DFT results

## Sc<sub>3</sub>AuO in No. 74
r2SCAN+rVV10 results
calculated band gap E<sub>g</sub>: 0.00 eV

## Ga4Al2O9 in P-3c1
HSE06 results
volume: 9.2 Å³ per atom